Simulation summary

Task: estimate the GGA-PBEsol result for SnWO5 (Pmc21).
Answer: mean electron mass 0.41 electron masses

Q: What does PBE+D3(BJ) give for a nanosheet of diarsenic triselenide (No. 12) (1L)?
A: The mean electron mass is 0.12 electron masses.